{"formula": "K2NaLaF6", "sg": "P4/mbm, tetragonal", "xc": "BLYP+D3", "energy relative to the I4/m order [meV/atom]": 50.62}
{"formula": "ScPb2TaO6", "sg": "P4/mcc, tetragonal", "xc": "AM05", "remark": "doubtful: it includes the strain energy of another functional's geometry", "energy relative to the I4/m order [meV/atom]": 23.51}
{"formula": "Sr2CrTaO6", "sg": "P4/mbm", "xc": "LDA+U", "remark": "not the ground state; doubtful: it includes the strain energy of another functional's geometry", "energy relative to the I4/m order [meV/atom]": 35.32}